First-principles data

Compound; Functional; Remark; Result
a single Mo adatom on Mo(110) with Ta in a quarter of its top layer; r²SCAN+rVV10; "not checked against measurements; the added element's arrangement is assumed"; Ed (hopping, easiest direction) 1.115 eV
single Mo adatom on the Cu_0.75Ru_0.25 top layer of Cu(100); PBEsol; "not checked against measurements; the adatom is metastable, as it's lower once it enters or rearranges the surface; it may sink or react before it hops; the added element's arrangement is assumed"; "Ed (hopping, easiest direction) 1.041 eV; exchange-mechanism migration barrier of the adatom at the surface 0.340 eV"
a single Nb adatom on Ru(0001); RPBE; the same calculation in r2SCAN+rVV10 missed its lab check on barriers; Ed (hopping, easiest direction) 0.479 eV
Ta adatom on Ir(111); r²SCAN+rVV10; this method missed its lab check on barriers; Ed (hopping, easiest direction) 0.580 eV
single Co adatom on Co(0001) at an C coverage of 0.25 ML; RPBE; "not checked against measurements; the added element's arrangement is assumed"; Ed (hopping, easiest direction) 0.868 eV
Ni adatom on W(100); PBEsol; the same calculation in r2SCAN+rVV10 missed its lab check on barriers; "Ed (hopping, easiest direction) 1.220 eV; exchange-mechanism migration barrier of the adatom at the surface 1.496 eV"